Compound  Space group  Functional  Result
MgInAlSe4  I-4  r²SCAN+rVV10  root-mean-square displacement of selenium along the c axis at 298 K 0.117 angstrom; root-mean-square displacement of selenium perpendicular to the c axis at 298 K 0.116 angstrom
CaFe2O4-type BaLa2O4  -  r2SCAN  rms vibrational amplitude of Ba in the a direction at 298 K 0.092 angstrom; rms displacement of Ba along the b axis at 298 K 0.098 angstrom; root-mean-square displacement of barium along the c axis at 298 K 0.094 angstrom; rms vibrational amplitude of La in the a direction at 298 K 0.081 angstrom; rms displacement of La along the b axis at 298 K 0.070 angstrom; root-mean-square displacement of lanthanum along the c axis at 298 K 0.077 angstrom
CaMg2SbAs  P3m1  r²SCAN+rVV10  root-mean-square displacement of calcium along the c axis at 298 K 0.101 angstrom; root-mean-square displacement of calcium perpendicular to the c axis at 298 K 0.107 angstrom; root-mean-square displacement of magnesium along the c axis at 298 K 0.104 angstrom; root-mean-square displacement of magnesium perpendicular to the c axis at 298 K 0.103 angstrom; root-mean-square displacement of antimony along the c axis at 298 K 0.092 angstrom; root-mean-square displacement of antimony perpendicular to the c axis at 298 K 0.093 angstrom
ordered Mg2Sn0.5Si0.5  R-3m  r2SCAN  root-mean-square displacement of magnesium along the c axis at 298 K 0.104 angstrom; root-mean-square displacement of magnesium perpendicular to the c axis at 298 K 0.108 angstrom; root-mean-square displacement of tin along the c axis at 298 K 0.088 angstrom; root-mean-square displacement of tin perpendicular to the c axis at 298 K 0.095 angstrom; root-mean-square displacement of silicon along the c axis at 298 K 0.089 angstrom; root-mean-square displacement of silicon perpendicular to the c axis at 298 K 0.093 angstrom
Ni3P  Cmcm  r2SCAN  rms vibrational amplitude of Ni in the a direction at 298 K 0.074 angstrom; rms displacement of Ni along the b axis at 298 K 0.069 angstrom; root-mean-square displacement of nickel along the c axis at 298 K 0.074 angstrom; rms vibrational amplitude of P in the a direction at 298 K 0.061 angstrom; rms displacement of P along the b axis at 298 K 0.076 angstrom; root-mean-square displacement of phosphorus along the c axis at 298 K 0.062 angstrom
ordered CrSe1.5S0.5  P3m1  r²SCAN+rVV10  root-mean-square displacement of chromium along the c axis at 298 K 0.093 angstrom; root-mean-square displacement of chromium perpendicular to the c axis at 298 K 0.082 angstrom; root-mean-square displacement of selenium along the c axis at 298 K 0.092 angstrom; root-mean-square displacement of selenium perpendicular to the c axis at 298 K 0.090 angstrom; root-mean-square displacement of sulfur along the c axis at 298 K 0.093 angstrom; root-mean-square displacement of sulfur perpendicular to the c axis at 298 K 0.092 angstrom
SnSb2Te4  R-3m  r²SCAN+rVV10  root-mean-square displacement of tin along the c axis at 298 K 0.145 angstrom; root-mean-square displacement of tin perpendicular to the c axis at 298 K 0.125 angstrom; root-mean-square displacement of antimony along the c axis at 298 K 0.140 angstrom; root-mean-square displacement of antimony perpendicular to the c axis at 298 K 0.124 angstrom; root-mean-square displacement of tellurium along the c axis at 298 K 0.113 angstrom; root-mean-square displacement of tellurium perpendicular to the c axis at 298 K 0.110 angstrom
CaMg2Al2N4  Cm  r2SCAN  rms vibrational amplitude of Al in the a direction at 298 K 0.061 angstrom; rms displacement of Al along the b axis at 298 K 0.061 angstrom; root-mean-square displacement of aluminum along the c axis at 298 K 0.059 angstrom; rms vibrational amplitude of N in the a direction at 298 K 0.074 angstrom; rms displacement of N along the b axis at 298 K 0.066 angstrom; root-mean-square displacement of nitrogen along the c axis at 298 K 0.069 angstrom
Cu2Ru3O8  C2/m  r2SCAN  rms vibrational amplitude of Cu in the a direction at 298 K 0.083 angstrom; rms displacement of Cu along the b axis at 298 K 0.070 angstrom; root-mean-square displacement of copper along the c axis at 298 K 0.081 angstrom; rms vibrational amplitude of Ru in the a direction at 298 K 0.069 angstrom; rms displacement of Ru along the b axis at 298 K 0.054 angstrom; root-mean-square displacement of ruthenium along the c axis at 298 K 0.055 angstrom
Sr2Hf3S8  C2/m  r²SCAN+rVV10  rms vibrational amplitude of Sr in the a direction at 298 K 0.100 angstrom; rms displacement of Sr along the b axis at 298 K 0.113 angstrom; root-mean-square displacement of strontium along the c axis at 298 K 0.112 angstrom; rms vibrational amplitude of Hf in the a direction at 298 K 0.102 angstrom; rms displacement of Hf along the b axis at 298 K 0.096 angstrom; root-mean-square displacement of hafnium along the c axis at 298 K 0.095 angstrom
CuBSeS  I2_12_12_1  r2SCAN  rms vibrational amplitude of Se in the a direction at 298 K 0.071 angstrom; rms displacement of Se along the b axis at 298 K 0.070 angstrom; root-mean-square displacement of selenium along the c axis at 298 K 0.074 angstrom; rms vibrational amplitude of S in the a direction at 298 K 0.071 angstrom; rms displacement of S along the b axis at 298 K 0.073 angstrom; root-mean-square displacement of sulfur along the c axis at 298 K 0.075 angstrom
NaTiSi2O6  P-1  r²SCAN+U  rms vibrational amplitude of Si in the a direction at 298 K 0.061 angstrom; rms displacement of Si along the b axis at 298 K 0.065 angstrom; root-mean-square displacement of silicon along the c axis at 298 K 0.065 angstrom; rms vibrational amplitude of O in the a direction at 298 K 0.081 angstrom; rms displacement of O along the b axis at 298 K 0.083 angstrom; root-mean-square displacement of oxygen along the c axis at 298 K 0.084 angstrom